| Crystal | Method | Remark | Share of linked metal-oxygen polyhedra that share a corner [%] | Share of linked metal-oxygen polyhedra that share an edge [%] | Share of linked metal-oxygen polyhedra that share a face [%] |
|---|---|---|---|---|---|
| 3:1:2 amorphous In-Mg-Zn oxide (In:Mg:Zn atomic ratio) | r2SCAN | a learned potential made the glass; not checked against measurements | 75 | 24 | 1 |